Simulation summary

Q: What does r2SCAN+rVV10 give for orthorhombic Bi7 La3 (Cmmm)?
A: The volume is 31.5 Å³/atom.

Task: estimate the optB86b-vdW result for tetragonal La2 Mg1 N2 (I4/mmm).
Answer: volume 19.2 Å³/atom

Q: What does DFT (r2SCAN) give for orthorhombic La3 Mg4 Si4 (Immm)?
A: The volume is 23.5 Å³/atom.

Task: estimate the DFT (r2SCAN) result for monoclinic Al1 Ca3 N3 (P21/c).
Answer: volume 14.5 Å³/atom